Simulation summary

Calculations on Si substituting for B in a sheet of BSe (1 in 32) with r2SCAN yield an a-axis lattice constant of 3.260 Å, a distance between the outermost atomic planes of 3.738 Å, a mean shortest interatomic distance from the doping site of 1.942 Å and a per-atom area change ΔA/A0 of 1.040 %. Calculations on Nb5V2CN6 (space group P3m1) with r2SCAN yield an a-axis lattice constant of 2.916 Å and a lattice parameter c of 19.63 Å. Calculations on the Fe_Nb defect in A15 niobium-germanium (1 out of 24) with r2SCAN yield an a-axis lattice constant of 5.120 Å, an average distance from the dopant site to its 14 nearest neighbors of 2.949 Å and a volume change per atom of -1.536 %. With r2SCAN, we obtain for the Sb_Sn defect in orthorhombic Ag2ZnSnS2Te2 (space group Fmm2) (1 out of 4) an a-axis lattice constant of 8.232 Å, a lattice constant b of 8.569 Å, a lattice parameter c of 12.42 Å, an average distance from the dopant site to its 4 nearest neighbors of 2.780 Å and a volume change per atom of 0.375 %. With r2SCAN, we obtain for tetragonal calcium titanium rhodium arsenide Ca2TiRh4As3 (space group P-4m2) an a-axis lattice constant of 4.049 Å and a lattice parameter c of 10.78 Å. With r2SCAN, we obtain for the As_P defect in rhombohedral La8P3NS3 (space group R-3m) (1 out of 6) an a-axis lattice constant of 8.394 Å, a lattice parameter c of 20.37 Å, an average distance from the dopant site to its 6 nearest neighbors of 2.992 Å and a volume change per atom of 0.537 %. With PBEsol, we obtain for the Ir_Co defect in orthorhombic iron cobalt silicide FeCoSi (space group Pnma) (x_Ir = 25%) an a-axis lattice constant of 4.878 Å, a lattice constant b of 3.737 Å, a lattice parameter c of 7.166 Å, an average distance from the dopant site to its 13 nearest neighbors of 2.580 Å and a volume change per atom of 3.907 %. Calculations on the Zr_Cd defect in chalcopyrite cadmium silicon arsenide (1 out of 8) with r2SCAN yield an a-axis lattice constant of 5.934 Å, a lattice parameter c of 10.95 Å, an average distance from the dopant site to its 4 nearest neighbors of 2.652 Å and a volume change per atom of 0.600 %. With r2SCAN, we obtain for Au substituting for Zn in Cu7Zn (space group Fm-3m) (1 in 4) an a-axis lattice constant of 7.232 Å, an average distance from the dopant site to its 12 nearest neighbors of 2.606 Å and a volume change per atom of 1.338 %. With HSE06, we obtain for the Hg_Zn defect in hexagonal zinc telluride (space group P6422) (x_Hg = 8.33%) an a-axis lattice constant of 4.333 Å, a lattice parameter c of 9.775 Å, an average distance from the dopant site to its 4 nearest neighbors of 2.835 Å and a volume change per atom of 1.629 %. With r2SCAN, we obtain for Zn substituting for Sn (5-fold site) in Ca2Pt4AuSn3 (space group C222) (1 in 9) an a-axis lattice constant of 5.889 Å, a lattice constant b of 5.904 Å, a lattice parameter c of 12.08 Å, an average distance from the dopant site to its 5 nearest neighbors of 2.560 Å and a volume change per atom of -1.069 %. With r2SCAN, we obtain for tetragonal hafnium niobium germanide Hf2NbGe (space group P4/mmm) an a-axis lattice constant of 3.506 Å and a lattice parameter c of 6.128 Å. Calculations on the Ga_Al defect in cubic intermetallic ZrCo2Al (space group Fm-3m) (1 out of 8) with r2SCAN yield an a-axis lattice constant of 6.042 Å, an average distance from the dopant site to its 8 nearest neighbors of 2.630 Å and a volume change per atom of -0.115 %. With HSE06, we obtain for monoclinic Rb2TiBr4I2 (space group C2/m) an a-axis lattice constant of 13.58 Å, a lattice constant b of 7.712 Å, a lattice parameter c of 7.761 Å, a density ρ of 3.918 g cm⁻³, a mean NN distance of 2.832 Å and a ∠(a, c) of the conventional cell of 124.3 degrees. Calculations on the Cu_Pb defect in trigonal lead bismuth selenide Pb2Bi2Se5 (space group P-3m1) (1 out of 8) with r2SCAN+rVV10 yield an a-axis lattice constant of 4.190 Å, a lattice parameter c of 16.84 Å, an average distance from the dopant site to its 6 nearest neighbors of 2.906 Å and a volume change per atom of -1.966 %. Calculations on Ni substituting for Pt in Rh7Pt (space group Fm-3m) (1 in 4) with r2SCAN yield an a-axis lattice constant of 7.611 Å, an average distance from the dopant site to its 12 nearest neighbors of 2.664 Å and a volume change per atom of -0.964 %.